DFT results

Calculations on a neutral sulfur monovacancy (next to 4 In) in MnSnIn4S8 (R3m) (vs. pure elements, 28 atoms/cell) with HSE06 hybrid DFT (remark: not the ground state; doubtful: it includes the strain energy of another functional's geometry) yield an E_form of 3.08 eV.
With DFT (PBEsol), we obtain for a neutral nickel monovacancy in Rb4NiO4 (C2/m) (36 atoms/cell) a largest local spin magnetic moment μ_spin of 1.053 μB.
With r2SCAN+SOC, we obtain for DyCuOSe (P4/nmm) (remark: not the ground state) a near-Fermi-level density of states (DOS, window half-width ≈ 0.2 eV) of 0.631 states/eV per atom, a largest local spin magnetic moment μ_spin of 4.717 μB and a max. abs. orbital moment on a single atom of 0.622 μB.
With EV93, we obtain for InGa3Al2Sb6 (P2) a near-Fermi-level density of states (DOS, window half-width ≈ 0.4 eV) of 0.375 states/eV per atom.
With HSE06 hybrid DFT, we obtain for a neutral ruthenium monovacancy in Ba3Ru2O7 (I4/mmm) (vs. pure elements, 24 atoms/cell) (remark: doubtful: it includes the strain energy of another functional's geometry) an E_form of 3.63 eV.
With DFT-LDA, we obtain for ordered Hf0.25Zr0.75CoNiIn (P-43m) (remark: doubtful) a ΔE_mix vs. F-43m HfCoNiIn and F-43m ZrCoNiIn of 0.047 meV atom⁻¹.
With r2SCAN meta-GGA, we obtain for the (11-20) surface of MgTi2C (R-3m) (d_slab = 7.7 Å) an average nearest-neighbor distance of 2.290 Å, a slab thickness between the outermost nuclei of 6.149 Å and a min. internuclear distance of 1.962 Å.
Calculations on a neutral antimony monovacancy in Zr6BiSb (Pm-3) (vs. pure elements, 32 atoms/cell) with r2SCAN+SOC (remark: doubtful: it includes the strain energy of another functional's geometry) yield an E_form of 4.64 eV.